{"formula": "monoclinic Na2GeS3", "sg": "P21/c, #14", "xc": "r2SCAN+rVV10", "B0 [GPa]": 23}
{"formula": "hexagonal MoWSe2S2", "sg": "P-6m2, #187", "xc": "r2SCAN+rVV10", "B0 [GPa]": 52}
{"formula": "rhombohedral W8Sc3N16", "sg": "R-3m, #166", "xc": "DFT (r2SCAN)", "B0 [GPa]": 315}
{"formula": "orthorhombic SnNi3Ge2", "sg": "Immm, #71", "xc": "DFT (r2SCAN)", "B0 [GPa]": 145}
{"formula": "PbSnTe2", "sg": "R-3m", "xc": "r2SCAN+rVV10", "B0 [GPa]": 46}
{"formula": "monoclinic Mn11As2O16", "sg": "C2/m, #12", "xc": "r2SCAN+U", "B0 [GPa]": 132}
{"formula": "triclinic AlAsO4", "sg": "P-1, #2", "xc": "DFT (r2SCAN)", "B0 [GPa]": 124, "measured": "AlAsO4 (trigonal, P3121): bulk modulus = 36 GPa"}
{"formula": "orthorhombic Cs2P2S6", "sg": "Immm, #71", "xc": "DFT (r2SCAN)", "B0 [GPa]": 9}
{"formula": "orthorhombic TaRbTeO6", "sg": "Imma, #74", "xc": "DFT (r2SCAN)", "B0 [GPa]": 129}
{"formula": "triclinic Cs2As6Te", "sg": "P-1, #2", "xc": "r2SCAN+rVV10", "B0 [GPa]": 12}
{"formula": "L21 InCu2La", "xc": "DFT (r2SCAN)", "B0 [GPa]": 79}
{"formula": "alpha-quartz GeO2", "xc": "DFT (r2SCAN)", "B0 [GPa]": 41, "measured": "bulk modulus = 39.1 GPa (quartz structure, isothermal, neutron diffraction compression)"}
{"formula": "ScFe6Sn5Ge", "sg": "P-6m2", "xc": "DFT (r2SCAN)", "B0 [GPa]": 110}
{"formula": "monoclinic Sn2Ti5O12", "sg": "P21/m, #11", "xc": "r2SCAN+U+rVV10", "B0 [GPa]": 30}
{"formula": "hexagonal Be2Pt3Th", "sg": "P6/mmm, #191", "xc": "DFT-PBEsol", "B0 [GPa]": 190}
{"formula": "hexagonal Zn4VZr", "sg": "P63mc, #186", "xc": "DFT (r2SCAN)", "B0 [GPa]": 117}
{"formula": "orthorhombic FeAsO3", "sg": "Pnma, #62", "xc": "r2SCAN+U", "B0 [GPa]": 147}
{"formula": "tetragonal V2MgO4", "sg": "I41/a, #88", "xc": "r2SCAN+U", "B0 [GPa]": 177}
{"formula": "orthorhombic In2Cu2Pd3Ni", "sg": "Fmmm, #69", "xc": "DFT (r2SCAN)", "B0 [GPa]": 154}
{"formula": "tetragonal Cd5HgLi12S12", "sg": "P-42m, #111", "xc": "r2SCAN+rVV10", "B0 [GPa]": 51}
{"formula": "orthorhombic In2VO8As", "sg": "Pmma, #51", "xc": "DFT (r2SCAN)", "B0 [GPa]": 85}
{"formula": "trigonal Be29La2Si4", "sg": "P321, #150", "xc": "DFT (r2SCAN)", "B0 [GPa]": 109}
{"formula": "orthorhombic Ir5Nb3", "sg": "Fmm2, #42", "xc": "DFT (r2SCAN)", "B0 [GPa]": 296}
{"formula": "crichtonite-type Ti18Mn3BaO38", "xc": "r2SCAN+U", "B0 [GPa]": 178}
{"formula": "LiCuAl2S4", "sg": "Pc", "xc": "DFT (r2SCAN)", "B0 [GPa]": 65}
{"formula": "orthorhombic MoTa2O8", "sg": "Cmcm, #63", "xc": "r2SCAN+rVV10", "B0 [GPa]": 160}
{"formula": "triclinic PrCaSrSbO6", "sg": "P-1, #2", "xc": "DFT (r2SCAN)", "B0 [GPa]": 135}
{"formula": "SrCa2O3", "sg": "Immm", "xc": "DFT (r2SCAN)", "B0 [GPa]": 107}
{"formula": "orthorhombic Li2S2O7", "sg": "Pnma, #62", "xc": "DFT (r2SCAN)", "B0 [GPa]": 39}
{"formula": "monoclinic W2Te3Se", "sg": "Pm, #6", "xc": "r2SCAN+rVV10", "B0 [GPa]": 41}
{"formula": "cubic Cd3Ni2Ge", "sg": "Fd-3m, #227", "xc": "r2SCAN+rVV10", "B0 [GPa]": 122}
{"formula": "tetragonal GaZn3Au2RhNi2", "sg": "I4mm, #107", "xc": "DFT (r2SCAN)", "B0 [GPa]": 165}